Crystal & System & Functional & Remark & Result \\
\hline
a-Si$_{3}$N$_{4}$ surface bearing 4.3 NH$_{2}$ groups and 4.3 NH groups per nm² & HfCl4 adsorbed on a full inhibitor layer of acetic acid (bound by AcOH + NH2* → C2H3O2* + NH3; 4.3 per nm²), less one molecule per cell,, surface cell area 1.16 nm² & transition-state theory on optB88-vdW//r2SCAN+rVV10 & not checked against measurements; one patch of a glass that a learned potential made; the slab has a lower form; with estimated vibrations & Arrhenius activation energy of molecular desorption (250 °C) 2.03 eV; log10 of the rate constant of molecular desorption in s⁻¹ (150 °C) -7.1; log10 of the rate constant of molecular desorption in s⁻¹ (250 °C) -2.5; log10 of the rate constant of molecular desorption in s⁻¹ (350 °C) 0.7 \\
Cu$_{2}$O(100) with 5.6 bridging OH/nm² (model of native copper oxide) & bis(ethylcyclopentadienyl)ruthenium adsorbed, surface cell area 1.43 nm² & transition-state theory on optB88-vdW//r2SCAN+rVV10 & not checked against measurements & Arrhenius activation energy of molecular desorption (250 °C) 1.06 eV; log10 of the rate constant of molecular desorption in s⁻¹ (150 °C) 5.0; log10 of the rate constant of molecular desorption in s⁻¹ (250 °C) 7.4; log10 of the rate constant of molecular desorption in s⁻¹ (350 °C) 9.1; log10 of the rate constant of molecular desorption in s⁻¹ (450 °C) 10.2 \\
clean Ru(0001) & MoCl5 adsorbed on a full inhibitor layer of 3-hexyne (bound by hexyne → C6H9* + ½ H2; 3.2 per nm²), surface cell area 1.57 nm² & transition-state theory on rev-vdW-DF2//r2SCAN+rVV10 & not checked against measurements; each molecule is taken to wait as the bound ion; the adsorbed precursor is ionized, so this holds only at about one per cell; with estimated vibrations & Arrhenius activation energy of molecular desorption (400 °C) 1.14 eV; log10 of the rate constant of molecular desorption in s⁻¹ (250 °C) 5.8; log10 of the rate constant of molecular desorption in s⁻¹ (400 °C) 8.3; log10 of the rate constant of molecular desorption in s⁻¹ (550 °C) 9.9 \\
SiOCH model surface of methylated a-SiO$_{2}$ (2.8 Si-CH$_{3}$/nm², 1.4 OH/nm²) & tricarbonyl(1,3-cyclohexadiene)ruthenium adsorbed on a full inhibitor layer of butylphosphonic acid (bound by BuPO3H2 + OH* → PC4H10O3* + H2O; 0.7 per nm²), surface cell area 1.45 nm² & transition-state theory on HSE06-D3(BJ)//r2SCAN+rVV10 & not checked against measurements; one patch of a glass that a learned potential made; the slab may have a lower form; with estimated vibrations & Arrhenius activation energy of molecular desorption (250 °C) 0.63 eV; log10 of the rate constant of molecular desorption in s⁻¹ (150 °C) 10.5; log10 of the rate constant of molecular desorption in s⁻¹ (250 °C) 12.0; log10 of the rate constant of molecular desorption in s⁻¹ (350 °C) 12.9 \\
bare TiN(100) & dicarbonyl(methylcyclopentadienyl)(nitrosyl)molybdenum adsorbed on a full inhibitor layer of bis(dimethylamino)dimethylsilane (bound by SiMe2(NMe2)2 → SiC4H12N* + C2H6N*; 1.1 per nm²), less one molecule per cell,, 1.78 nm² cell & transition-state theory on optB88-vdW//r2SCAN+rVV10 & not checked against measurements; its electronic state is in doubt; with estimated vibrations & Arrhenius activation energy of molecular desorption (250 °C) 2.80 eV; log10 of the rate constant of molecular desorption in s⁻¹ (150 °C) -12.8; log10 of the rate constant of molecular desorption in s⁻¹ (250 °C) -6.4; log10 of the rate constant of molecular desorption in s⁻¹ (350 °C) -2.1 \\
bare W(110) & octylphosphonic acid adsorbed, 1.48 nm² cell & transition-state theory on r2SCAN+rVV10 & crowded by its periodic images & Arrhenius activation energy of molecular desorption (250 °C) 2.49 eV; log10 of the prefactor of molecular desorption in s⁻¹ (250 °C) 20.9; log10 of the rate constant of molecular desorption in s⁻¹ (150 °C) -8.7; log10 of the rate constant of molecular desorption in s⁻¹ (250 °C) -3.0; log10 of the rate constant of molecular desorption in s⁻¹ (350 °C) 0.8; log10 of the rate constant of molecular desorption in s⁻¹ (450 °C) 3.6 \\
amorphous Al$_{2}$O$_{3}$ with 7.2 OH per 100 Å² of surface & 1,3-diisopropylimidazol-2-ylidene adsorbed, surface cell area 2.22 nm² & transition-state theory on rev-vdW-DF2//r2SCAN+rVV10 & not checked against measurements; one patch of a glass that a learned potential made; the slab has a lower form & Arrhenius activation energy of molecular desorption (250 °C) 1.83 eV; log10 of the rate constant of molecular desorption in s⁻¹ (150 °C) -2.9; log10 of the rate constant of molecular desorption in s⁻¹ (250 °C) 1.3; log10 of the rate constant of molecular desorption in s⁻¹ (350 °C) 4.2; log10 of the rate constant of molecular desorption in s⁻¹ (450 °C) 6.2 \\
bare Mo(110) & HfCl4 adsorbed on a full inhibitor layer of acetylacetone (enol) (bound by Hacac → C5H7O2* + ½ H2; 3.3 per nm²), less one molecule per cell,, 1.54 nm² cell & transition-state theory on r2SCAN+rVV10 & not checked against measurements; with estimated vibrations & Arrhenius activation energy of molecular desorption (250 °C) 1.43 eV; log10 of the prefactor of molecular desorption in s⁻¹ (250 °C) 17.1; log10 of the rate constant of molecular desorption in s⁻¹ (150 °C) 0.0; log10 of the rate constant of molecular desorption in s⁻¹ (250 °C) 3.3; log10 of the rate constant of molecular desorption in s⁻¹ (350 °C) 5.5 \\
amorphous MoO3 with 4.1 OH per nm² (a model of molybdenum's native oxide) & HfCl4 adsorbed on a full inhibitor layer of (dimethylamino)trimethylsilane (bound by SiMe3(NMe2) + H* → SiC3H9* + C2H7N; 2.7 per nm²), 1.46 nm² cell & transition-state theory on HSE06-D3(BJ)//r2SCAN+rVV10 & not checked against measurements; one patch of a glass that a learned potential made; with estimated vibrations & Arrhenius activation energy of molecular desorption (250 °C) 0.94 eV; log10 of the rate constant of molecular desorption in s⁻¹ (150 °C) 6.6; log10 of the rate constant of molecular desorption in s⁻¹ (250 °C) 8.8; log10 of the rate constant of molecular desorption in s⁻¹ (350 °C) 10.2 \\
wurtzite CoO(0001) with 5.7 bridging OH per nm² (a model of cobalt's native oxide) & tricarbonyl(trimethylenemethane)ruthenium adsorbed on a full inhibitor layer of acetylacetone (enol) (bound by Hacac + OH* → C5H7O2* + H2O; 2.8 per nm²), less one molecule per cell,, 1.40 nm² cell & transition-state theory on HSE06-D3(BJ)//r2SCAN+rVV10 & not checked against measurements; with estimated vibrations & Arrhenius activation energy of molecular desorption (250 °C) 0.54 eV; log10 of the rate constant of molecular desorption in s⁻¹ (150 °C) 11.1; log10 of the rate constant of molecular desorption in s⁻¹ (250 °C) 12.3 \\
amorphous TiO$_{2}$ with 4.1 OH per 100 Å² of surface & bis(ethylcyclopentadienyl)ruthenium adsorbed on a full inhibitor layer of pyridine (bound by pyridine + H* → C5H6N*; 1.4 per nm²), surface cell area 1.46 nm² & transition-state theory on r2SCAN+rVV10 & not checked against measurements; one patch of a glass that a learned potential made; the reference layer relaxed to a lower form; with estimated vibrations & Arrhenius activation energy of molecular desorption (250 °C) 0.87 eV; log10 of the prefactor of molecular desorption in s⁻¹ (250 °C) 18.2; log10 of the rate constant of molecular desorption in s⁻¹ (150 °C) 7.9; log10 of the rate constant of molecular desorption in s⁻¹ (250 °C) 9.9; log10 of the rate constant of molecular desorption in s⁻¹ (350 °C) 11.2 \\
bare Cu(111) & RuO4 adsorbed on a full inhibitor layer of iodoethane (bound by EtI → C2H5* + I*; 2.7 per nm²), less one molecule per cell,, 1.48 nm² cell & transition-state theory on optB88-vdW//r2SCAN+rVV10 & not checked against measurements; with estimated vibrations & Arrhenius activation energy of molecular desorption (250 °C) 2.88 eV; log10 of the rate constant of molecular desorption in s⁻¹ (150 °C) -17.3; log10 of the rate constant of molecular desorption in s⁻¹ (250 °C) -10.8; log10 of the rate constant of molecular desorption in s⁻¹ (350 °C) -6.3 \\
amorphous WO$_{3}$ with 4.1 OH/nm² (model of the native oxide on W) & trichloro(cyclopentadienyl)hafnium adsorbed, surface cell area 1.46 nm² & transition-state theory on optB88-vdW//r2SCAN+rVV10 & not checked against measurements; one patch of a glass that a learned potential made & Arrhenius activation energy of molecular desorption (250 °C) 1.18 eV; log10 of the rate constant of molecular desorption in s⁻¹ (150 °C) 4.1; log10 of the rate constant of molecular desorption in s⁻¹ (250 °C) 6.8; log10 of the rate constant of molecular desorption in s⁻¹ (350 °C) 8.6; log10 of the rate constant of molecular desorption in s⁻¹ (450 °C) 9.9 \\
amorphous HfO2 with 6.7 OH per nm² & HfCl4 adsorbed on a full inhibitor layer of 3-hexyne (bound by hexyne + H* → C6H11*; 2.5 per nm²), 1.19 nm² cell & transition-state theory on HSE06-D3(BJ)//r2SCAN+rVV10 & not checked against measurements; one patch of a glass that a learned potential made; with estimated vibrations & Arrhenius activation energy of molecular desorption (250 °C) 1.55 eV; log10 of the rate constant of molecular desorption in s⁻¹ (150 °C) -1.1; log10 of the rate constant of molecular desorption in s⁻¹ (250 °C) 2.4; log10 of the rate constant of molecular desorption in s⁻¹ (350 °C) 4.8 \\
hydroxylated monoclinic ZrO$_{2}$($\bar{1}$11) with 4.5 bridging OH nm⁻² & tricarbonyl(trimethylenemethane)ruthenium adsorbed on a full inhibitor layer of (dimethylamino)trimethylsilane (bound by SiMe3(NMe2) + H* → SiC3H9* + C2H7N; 3.0 per nm²), less one molecule per cell,, surface cell area 1.33 nm² & transition-state theory on rev-vdW-DF2//r2SCAN+rVV10 & not checked against measurements; with estimated vibrations & Arrhenius activation energy of molecular desorption (250 °C) 0.65 eV; log10 of the rate constant of molecular desorption in s⁻¹ (150 °C) 9.7; log10 of the rate constant of molecular desorption in s⁻¹ (250 °C) 11.2; log10 of the rate constant of molecular desorption in s⁻¹ (350 °C) 12.2 \\
amorphous Ta$_{2}$O$_{5}$ with 4.7 OH per 100 Å² of surface & H2O adsorbed on a full inhibitor layer of bis(dimethylamino)dimethylsilane (bound by SiMe2(NMe2)2 + H* → SiC4H12N* + C2H7N; 3.1 per nm²), surface cell area 1.27 nm² & transition-state theory on ωB97M-V//r2SCAN+rVV10 & r2SCAN+rVV10 missed its lab check on layers' densities and losses; one patch of a glass that a learned potential made; the slab has a lower form & Arrhenius activation energy of molecular desorption (250 °C) 0.66 eV; log10 of the rate constant of molecular desorption in s⁻¹ (150 °C) 8.3; log10 of the rate constant of molecular desorption in s⁻¹ (250 °C) 9.8; log10 of the rate constant of molecular desorption in s⁻¹ (350 °C) 10.8; log10 of the rate constant of molecular desorption in s⁻¹ (450 °C) 11.5 \\